[r2SCAN on r2SCAN+rVV10 geometries] hydroxylated monoclinic HfO2(-111) surface (2.3 terminal OH/nm², 2.3 bridging OH/nm²), surface Hf atom (bonded to 7 O; 1.6 Å below the adsorbate-free surface's top heavy atom) beside intact adsorbed NMe3, surface coverage 0.76 nm⁻²: ground-state QTAIM charge of Hf = 2.68 e, Q_Bader of Hf (final state, incl. core-hole charge) = 2.82 e
[LAK on r2SCAN geometries] amorphous InGaZnO4, O atom (bonded to 3 Ga; 3.08 Å from the defect) at an O vacancy (charge +2; the missing O was bonded to 1 In, 1 Ga and 1 Zn; nearest metals In at 1.7 Å, Zn at 2.1 Å, Zn at 3.0 Å, Ga at 3.1 Å and Ga at 3.4 Å) (remark: such values missed their lab check; a learned potential made the glass; includes a lasting rearrangement of the glass): ¹⁷O C_Q = 5.28 MHz
[ωB97M-V//ωB97X-D3(BJ)] gas-phase dissociation AsCl2(NHMe)⁺ → AsCl2⁺ + NHMe (remark: not checked against measurements; the ion is at best metastable): dissociation energy (T = 0 K) = 2.41 eV
[transition-state theory on ωB97M-V//r2SCAN+rVV10] AlN(0001), with NH2 on three in four of the top Al atoms and NH3 on the rest, carrying the product of N-H* + MoF6 → N-MoF5* + HF, H2 adsorbed, 1.00 nm² cell, gas at 10 Pa (remark: not checked against measurements; the polar slab has an unscreened field; the precursor's own reaction is doubtful; the reference surface relaxed to a lower form): log10 of the equilibrium fractional coverage by the intact molecule at 250 °C, ignoring reactions = -7.8
[r2SCAN + defect scattering theory] ScSi [Cmcm], off-center Si on Sc's site (remark: not checked against measurements): direction-averaged residual resistivity per atomic percent in the dilute limit = 40.7 μΩ cm per at.%, Δρ0,a/c in the dilute limit = 63.5 μΩ cm per at.%, Δρ0,b/c in the dilute limit = 46.4 μΩ cm per at.%, specific residual resistivity along the c axis (dilute limit) = 12.1 μΩ cm per at.%
[DFT-LDA] wurtzite ZnO co-doped with Na (4.17% of cation sites) and Sc (4.17% of cation sites), fully relaxed, single Zn44Na2Sc2O48 SQS, single domain (remark: the same calculation in r2SCAN+rVV10 missed its lab check): piezoelectric tensor component d33 = 14.7 pm/V, piezoelectric tensor component d31 = -7.0 pm/V, piezoelectric tensor component d15 = -13.7 pm/V, d33,f (clamped film, along c) = 6.70 pm/V
[scalar-relativistic LDA] N + Na system (two neutral atoms in free space), lowest state found, head-on (180° c.m. scattering), c.m. energies (remark: not checked against measurements): distance of closest approach at 1 eV = 1.560 angstrom, distance of closest approach at 3 eV = 1.437 angstrom, distance of closest approach at 10 eV = 1.157 angstrom, distance of closest approach at 30 eV = 0.879 angstrom, distance of closest approach at 100 eV = 0.634 angstrom, distance of closest approach at 300 eV = 0.450 angstrom
[CCSD(T)//ωB97X-D3(BJ)] gas-phase electron-impact dissociative ionization AsH2Br + e⁻ → Br⁺ + AsH2 + 2e⁻ (remark: not checked against measurements): thermochemical threshold at 0 K = 14.21 eV
[LC-ωPBE-D3(BJ)/SMD//B3LYP-D4] Sn-O bond breaking by aqueous HF/H3O⁺ etchant in the Sn(OH)3-OSi(OH)3 cluster model of Sn silicate, 3 more waters included explicitly, 1 mol dm⁻³ etchant with its components already associated, metal first takes up the new ligand (remark: this method missed its lab check; the change with temperature is unreliable; the metal has fewer neighbors than in many solids, so may react far more easily than its film; the metal may hold too few waters; ωB97M-V's barriers on metals are below measured ones; forms with a further bridge, which can be much lower, were left out): log10 of the per-bond transition state theory rate in s⁻¹ at 80 °C with 1 M preformed etchant complex = 2.3
[PBE0-D3(BJ)//ωB97X-D3(BJ)] formation of Mo(OH)2F4 from MoOF4 and H2O via gas-phase addition (remark: not checked against measurements): Δ‡H at 298 K (singlet PES, referenced to separated reactants) = 97.6 kJ/mol
[r2SCAN meta-GGA] copper dialuminide [I4/mcm], suspended (110)-oriented film, 1.84 nm in thickness,, 17-layer slab, Al-terminated on both sides, outermost Al–Al interlayer spacing 1.35 Å before relaxation, ordered O adlayer on the top surface at 4.9 atoms/nm²: DOS at EF per conductor atom = 0.318 states/(eV atom)
[HSE06 on r2SCAN geometries] a-InGaZnO (In:Ga:Zn = 5:1:6), O atom (bonded to 2 In and 1 Zn; 2.89 Å from the defect) at interstitial H (charge +1; as a hydroxyl; nearest metals Zn at 2.6 Å, In at 2.7 Å, In at 2.7 Å, In at 2.9 Å and Zn at 2.9 Å) (remark: such values missed their lab check; a learned potential made the glass): ¹⁷O C_Q = 4.89 MHz